| formula | symmetry | system | method | remark | result |
|---|---|---|---|---|---|
| AlB3P4 | P-43m | - | PBE | - | volume 13.9 Å³ per atom |
| ordered InTe0.5Se0.25S0.25 | P3m1 | point defect Bi_Te (site 1 of 2), under -1% of biaxial strain in the (0001) plane (on the ordered crystal's own axes), 1 in 8 | revPBE+D3(BJ) | doubtful: the moment doesn't fit the electron count, so bands are partly filled on this k-mesh | net spin moment of the cell 0.553 μB; largest spin moment on one atom 0.129 μB |
| AlGa2As3 | P3m1 | (11-20)-oriented surface, 10.0 Å film | PBEsol | - | surface energy 0.74 J/m² |
| ordered Ta0.5Nb0.5N | P-6m2 | (11-20)-oriented surface, 10.3 Å film | PBE | - | density of states at the Fermi level 0.258 states/eV per atom |
| NbC (niobium carbide) | F-43m | neutral point defect V_Nb, 32-atom cell | PBE | - | density of states within about 0.4 eV of the Fermi level 0.443 states/eV per atom |
| Cr2Te3 (chromium(III) telluride) | R-3 | - | PET-OMat-S (machine-learned potential) | - | elastic constant C44 31.74 GPa; highest zone-centre vibration of the computed cell 220.9 cm⁻¹; Poisson's ratio (Hill average) 0.188; longitudinal speed of sound in a polycrystal 3.281 km/s; transverse speed of sound in a polycrystal 2.034 km/s; elastic Debye temperature 227.3 K |
| ordered Hf0.25Ti0.25Zr0.5O2 | I-42m | point defect Nb_Hf, 1 in 5 | r²SCAN+D3(BJ) | - | net spin moment of the cell 1 μB; largest spin moment on one atom 0.531 μB |
| PbCdI4 | R-3m | point defect In_Pb, 1 in 4 | SevenNet-l3i5+D3(BJ) (machine-learned potential) | - | substitution energy 0.36 eV |
| BC2N | P2221 | (110)-oriented surface, 5.1 Å film | MS2 | - | electron affinity 3.98 eV |
| Pd2SbHg | Fm-3m | - | revPBE | - | density of states within about 0.4 eV of the Fermi level 0.340 states/eV per atom |
| RhAl (rhodium aluminide) | - | (110)-oriented film, about 8 Å thick | r2SCAN | - | density of states within about 0.2 eV of the Fermi level 0.397 states/eV per atom |
| CuPt-ordered In0.5Al0.5P | R3m | (11-20)-oriented surface, 10.1 Å film | PBEsol | - | electron affinity 4.39 eV |
| Cu2Al3 | P-3m1 | point defect In_Cu, 1 in 12 | PBEsol | - | density of states within about 0.4 eV of the Fermi level 0.306 states/eV per atom |
| ordered CuIn0.5Al0.5O2 | P-3m1 | - | r2SCAN | - | computed smallest direct gap 1.827 eV |
| Hf2SnO6 | - | nanosheet | PBEsol | - | electron affinity 4.63 eV |
| ordered Si0.5Ge0.5 | R-3m | - | PET-OMat-S (machine-learned potential) | - | volume 22.0 Å³ per atom |
| Sc4In3N7 | C2/m | - | r2SCAN | - | computed widest gap near the Fermi level 1.775 eV; computed gap between filled and empty levels 1.775 eV |
| rhombohedral CsGeCl3 | R3m | (11-20) surface, 11.6 Å film | r2SCAN | - | mean distance to the nearest neighbour 2.597 Å; distance between the film's outermost nuclei 10.65 Å; shortest distance between two atoms 2.325 Å |
| Ga2AlP3 | Imm2 | - | MS2 | - | computed band gap 1.99 eV |
| shandite-type Ni3In2S2 | - | neutral point defect N_i, 28-atom cell, from the pure elements | r2SCAN | - | formation energy 2.82 eV |
| Si2CGe | P1 | point defect As_Ge (site 3 of 3), 1 in 6 | PET-OMat-S (machine-learned potential) | - | substitution energy -0.03 eV |
| ordered SnS0.5Te0.5 | R-3m | (11-20)-oriented surface, 8.5 Å film | SCAN | doubtful: it includes the strain energy of another functional's geometry | surface energy 0.16 J/m² |
| ordered InAl0.5Ga0.5MgO4 | Pm | - | PBE | - | formation energy -2.21 eV per atom |
| ordered SrZr0.5Ti0.5O3 | I4/m | - | HSE06 | - | computed band gap 4.21 eV |